Simulation summary

PBE+U predicts that gadolinium lanthanum nickel carbide (Gd2LaNi13C2) in P6/mmm, No. 191 has a heat of formation of -0.23 eV atom⁻¹.

PBE predicts that Ga2BAsSb2 in Imm2 has a heat of formation of 0.10 eV atom⁻¹.

PBE gives RuNi2Co3 intermetallic in P3m1, No. 156 a heat of formation of 0.08 eV atom⁻¹.

PBEsol gives Ta2GeSn in P-6m2 a heat of formation of 1.23 eV atom⁻¹.

PBEsol predicts that AlCu intermetallic in Pm-3m, No. 221 has a heat of formation of -0.16 eV atom⁻¹. Experimentally, AlCu (C2/m) has a formation enthalpy of -9.8 kcal/mol (298 K).

LDA predicts that bulk Janus 3R-MoSSe has a heat of formation of -0.92 eV atom⁻¹.

SevenNet-l3i5 (machine-learned potential) predicts that Lu2Pb2O7 in C2/m has a heat of formation of -2.03 eV atom⁻¹.

PBE gives yttrium aluminum oxide (YAlO3) in Pnma, No. 62 a heat of formation of -3.34 eV atom⁻¹. Experiment gives it a formation enthalpy of -1813.4 kJ/mol (perovskite, 298 K).

SevenNet-0 (machine-learned potential) gives FSbTa in P3m1, No. 156 (remark: doubtful: it includes the strain energy of another functional's geometry) a heat of formation of -0.90 eV atom⁻¹.

PET-OMAD-S (machine-learned potential) gives Pb3C2Ge in P3m1 a heat of formation of 1.16 eV atom⁻¹.

PBEsol predicts that iron nickel oxide (Fe3NiO4) in Pmmm, No. 47 has a heat of formation of -0.81 eV atom⁻¹.

PET-OMat-S (machine-learned potential) gives BiLi6N in P-6m2, No. 187 a heat of formation of -0.23 eV atom⁻¹.

r²SCAN predicts that scandium indium aluminum oxide (ScIn2AlO6) in R3, No. 146 has a heat of formation of -2.65 eV atom⁻¹.

PBE gives RhPtCuAl3 intermetallic in Pmmm, No. 47 (remark: doubtful: it includes the strain energy of another functional's geometry) a heat of formation of -0.43 eV atom⁻¹.

LDA predicts that S3Se4TeTi4 in P3m1, No. 156 (remark: doubtful: it includes the strain energy of another functional's geometry) has a heat of formation of -1.08 eV atom⁻¹.

r²SCAN predicts that hafnium ruthenium silicide (HfRuSi) in F-43m, No. 216 has a heat of formation of -0.45 eV atom⁻¹.

AM05 gives palladium nickel germanide (PdNi3Ge4) in Pm, No. 6 (remark: doubtful: it includes the strain energy of another functional's geometry) a heat of formation of -0.36 eV atom⁻¹.

r²SCAN predicts that HfMoN2O2 in C2/m, No. 12 has a heat of formation of -1.82 eV atom⁻¹.

LDA predicts that Ge2Sb2O5 in P-3m1 (remark: doubtful: it includes the strain energy of another functional's geometry) has a heat of formation of -0.98 eV atom⁻¹.

r²SCAN gives platinum indium phosphide (Pt5InP) in P4/mmm, No. 123 (remark: doubtful: it includes the strain energy of another functional's geometry) a heat of formation of -0.50 eV atom⁻¹.

PBEsol predicts that calcium titanium tin oxide (Ca2TiSnO6) in Fm-3m, No. 225 has a heat of formation of -2.66 eV atom⁻¹.

r²SCAN gives strontium gold carbide (Sr2AuC) in Cmcm, No. 63 a heat of formation of 0.12 eV atom⁻¹.

PBE gives Zr4HfO10 in R-3m (remark: doubtful: it includes the strain energy of another functional's geometry) a heat of formation of -3.39 eV atom⁻¹.

PBEsol gives lithium nickel silicide (LiNiSi2) in Cmcm, No. 63 (remark: doubtful: it includes the strain energy of another functional's geometry) a heat of formation of -0.31 eV atom⁻¹.

SCAN gives AsGa4PSb2 in Cm, No. 8 (remark: doubtful: it includes the strain energy of another functional's geometry) a heat of formation of -0.24 eV atom⁻¹.

RPBE gives Co3NiCu2 intermetallic in Cm, No. 8 (remark: doubtful: it includes the strain energy of another functional's geometry) a heat of formation of 0.08 eV atom⁻¹.

PBE+U predicts that cobalt vanadium oxide (Co2V4O13) in C2/m, No. 12 has a heat of formation of -1.93 eV atom⁻¹.

PBE+U gives B2Gd3Ru6Sn2 in P-62m, No. 189 a heat of formation of -0.16 eV atom⁻¹.

r²SCAN predicts that hafnium cobalt platinum silicide (HfCoPtSi2) in I-4m2, No. 119 (remark: doubtful: it includes the strain energy of another functional's geometry) has a heat of formation of -0.75 eV atom⁻¹.

PBE gives parkerite-type Bi2Ni3S2 a heat of formation of -0.30 eV atom⁻¹.

PBE gives As4GaSb3 in R3m, No. 160 a heat of formation of 0.03 eV atom⁻¹.

PET-OMAD-S+D3(BJ) (machine-learned potential) predicts that ordered InP0.6As0.4 in I-4m2, No. 119 has a heat of formation of -0.14 eV atom⁻¹.